| Crystal | Symmetry | System | Theory | Remark | Result |
|---|---|---|---|---|---|
| Ba2SrNa | F-43m | on the lattice of Ba2SrCa | LAK | doubtful | mean Fermi velocity 2.519 10⁵ m/s |
| AlGaIn₂PSb₃ | Pm | - | DFT-HSE06 | - | energy of formation -0.20 eV per atom |
| L21 Co₂FeSi | - | - | DFT-r2SCAN | - | volume 11.0 Å³ per atom |
| Sn2Ge2Se3Te | Pm | +3% uniaxial strain along [010] | DFT (LDA) | - | calculated band gap 0.56 eV |